Computed values

CdPbS2 [R3m, #160], under an applied pressure of 2 GPa / DFT (PBE) / change in volume: -4.624 %
TaAlCa2O6 [I4/m, #87], under an applied pressure of 16 GPa / DFT-LDA / change in volume: -6.747 %
SrTiN2 [P4/nmm], at 10 GPa / DFT (PBEsol) / change in volume: -6.472 %
GeBiSbTe4 [R-3m, #166], under an applied pressure of 2 GPa / r2SCAN+rVV10 / change in volume: -4.916 %
ReMoTe4 [P-6m2, #187], under an applied pressure of 1 GPa / rVV10 / change in volume: -2.580 %
tricalcium tungstate (Ca3WO6) [R-3, #148], under an applied pressure of 16 GPa / DFT (PBEsol) / change in volume: -10.20 %
ordered W0.5Mo0.5O3 [P4/mmm, #123], under an applied pressure of 10 GPa / DFT (PBEsol) / change in volume: -3.818 %
Nb2Ti3HfN6 [P3m1, #156], under an applied pressure of 6 GPa / DFT (PBEsol) / change in volume: -1.883 %
Al4Te2SeS [P3m1, #156], under an applied pressure of 1 GPa / PBE+D3(BJ) / change in volume: -3.180 %
indium niobate (InNbO4) [P-4m2, #115], under an applied pressure of 4 GPa / DFT (PBEsol) / change in volume: -2.173 %
NbPI [P-6m2, #187], under an applied pressure of 1 GPa / rev-vdW-DF2 / change in volume: -11.32 %
Al3PAsSb [P3m1, #156], under an applied pressure of 6 GPa / DFT (PBE) / change in volume: -7.690 %
CuLaNCl [R3m, #160], under an applied pressure of 6 GPa / DFT (PBE) / change in volume: -8.023 %
Ti2PbSrS6 [P4/mmm, #123], under an applied pressure of 3 GPa / DFT (PBEsol) / change in volume: -3.244 %
Mn2PCl [R-3m], at 1.5 GPa / DFT (PBE) / change in volume: -2.524 %
ReWS4 [P-6m2, #187], under an applied pressure of 6 GPa / rev-vdW-DF2 / change in volume: -8.961 %
NiCoMn2Sb2 [R3m, #160], under an applied pressure of 12 GPa / DFT (PBEsol) / change in volume: -7.114 %
Ti2Si3C5 [P3m1, #156], under an applied pressure of 20 GPa / DFT (PBEsol) / change in volume: -8.251 %
Nb2ZnSe6 [P42/mnm, #136], under an applied pressure of 8 GPa / DFT (PBE) / change in volume: -8.888 %
KScNb2O6 [P4/mmm], at 15 GPa / DFT (PBE) / change in volume: -6.921 %
WCeSr2S6 [P4/mmm, #123], under an applied pressure of 2 GPa / DFT (PBEsol) / change in volume: -2.669 %
HfSi5C5Sn [P3m1], at 10 GPa / DFT (PBEsol) / change in volume: -5.286 %
VTaS5 [I4mm, #107], under an applied pressure of 4 GPa / DFT (PBEsol) / change in volume: -7.313 %
rhombohedral molybdenum disulphide, under an applied pressure of 4 GPa / PBE+D3(BJ) / change in volume: -5.967 %